compound & symmetry & case & functional & remark & result \\
\hline
scheelite-type calcium tungsten oxide & - & uniaxially strained by -3% along [001] & r2SCAN meta-GGA & - & energy relative to the unstrained cell 4.454 meV/atom; uniaxial stress, positive in tension -3.738 GPa \\
AuP & Imma & - & DFT (PBEsol) & doubtful & lattice constant b 8.969 Å \\
Rb₂SnTeO₆ & R3 & at the lattice parameters of K₂SnTeO₆ & HSE06 hybrid DFT & - & calculated smallest direct gap 4.682 eV \\
Al3Y2GaN6 & P-6m2 & - & r2SCAN meta-GGA & without LO-TO splitting & highest zone-center phonon 768 cm-1 \\